First-principles data

DFT-r2SCAN run on B3RhW3 (Cmcm, No. 63), neutral W_{Rh} center, 42-site supercell, all Δμ = 0 relative to the elemental phases finished: E_form = 1.2 eV
OFR2 run on Ta6Nb2CN3 (P2/m), neutral Ta vacancy (site 1 of 3), 24-atom cell, from the pure elements (remark: doubtful: it includes the strain energy of another functional's geometry) finished: E_form = 4.1 eV
DFT-r2SCAN run on In5NP4 (I-4, No. 82), neutral V_{In} center (next to 1 N), 30-site supercell, all Δμ = 0 relative to the elemental phases finished: E_form = 3.6 eV
SevenNet-l3i5 (machine-learned potential) run on YAu2Ga2 (I4/mmm), neutral Au interstitial, 25-atom cell, from the pure elements finished: E_form = 1.0 eV
MACE-MPA-0 (machine-learned potential) run on AsCuPd2 (Fm-3m, No. 225), neutral Pd_{As} center, 32-site supercell, all Δμ = 0 relative to the elemental phases finished: E_form = -0.1 eV
DFT-HSE06 run on SrPt6Ga4 (P-6m2), neutral C interstitial, 33-atom cell, from the pure elements (remark: doubtful: it includes the strain energy of another functional's geometry) finished: E_form = 3.7 eV
DFT-r2SCAN run on ZrCuSn (P31m), neutral Cu interstitial, 27-atom cell, from the pure elements finished: E_form = 1.7 eV
r²SCAN+D3(BJ)-ATM run on Au3Cu5Sn8 (P3m1, No. 156), neutral V_{Au} center (site 1 of 3), 48-site supercell, all Δμ = 0 relative to the elemental phases (remark: doubtful: it includes the strain energy of another functional's geometry) finished: E_form = 1.1 eV
vdW-DF-C09 run on InAl3N4 (P21), neutral In-on-Al antisite (site 1 of 3), 32-atom cell, from the pure elements (remark: doubtful: it includes the strain energy of another functional's geometry) finished: E_form = 3.5 eV
optB88-vdW run on Ca2Ir3O8 (R-3m, No. 166), neutral V_{Ir} center, 26-site supercell, all Δμ = 0 relative to the elemental phases (remark: doubtful: it includes the strain energy of another functional's geometry) finished: E_form = 2.8 eV
DFT-HSE06 run on AsBaNb (P4/nmm, No. 129), neutral O_{i} center, 24-site supercell, all Δμ = 0 relative to the elemental phases (remark: doubtful: it includes the strain energy of another functional's geometry) finished: E_form = -3.5 eV
DFT-PBEsol run on AuPd5 (C2/m, No. 12), neutral C_{i} center, 36-atom supercell, Au-rich conditions finished: E_form = 0.8 eV
r²SCAN+D3(BJ)-ATM run on As2Fr2Ge (C2/c, No. 15), neutral Ge_{As} center, 30-site supercell, all Δμ = 0 relative to the elemental phases finished: E_form = 1.3 eV
BEEF-vdW run on Ca3CoMnO6 (R-3c), neutral Co vacancy, 44-atom cell, from the pure elements (remark: doubtful: it includes the strain energy of another functional's geometry) finished: E_form = 0.6 eV
DFT-HSE06 run on Mg2STe6Zn5 (R3m, No. 160), neutral Zn_{Mg} center (next to 1 S and 3 Te), 42-site supercell, all Δμ = 0 relative to the elemental phases finished: E_form = 0.8 eV
SevenNet-l3i5 (machine-learned potential) run on As2K2OSc2 (I4/mmm, No. 139), neutral V_{As} center, 35-site supercell, all Δμ = 0 relative to the elemental phases finished: E_form = 2.3 eV